Calculated properties

Q: What does r²SCAN give for Zn4FeSe5 (space group Cm)?
A: The mean spins with what they induce (Fe) is 3.88 μB.

Task: estimate the r2SCAN+U result for MnIn2CrO6 (manganese indium chromium oxide) (space group P1, triclinic).
Answer: mean spins with what they induce (Mn) 4 μB and mean spins with what they induce (Cr) 3 μB

Q: What does r2SCAN+U give for SrEuCu2S2F2 (space group P4mm, tetragonal)?
A: The mean spins with what they induce (Eu) is 6.99 μB.

Q: What does r²SCAN give for Sm2Cr2C3 (space group C2/m) (remark: With all its spins parallel, the crystal lies 12 meV per spin above this order in r2SCAN, which is far more than in the model. So its spins don't follow the model, and none of these values can be relied on)?
A: The mean spins with what they induce (Cr) is 0.83 μB.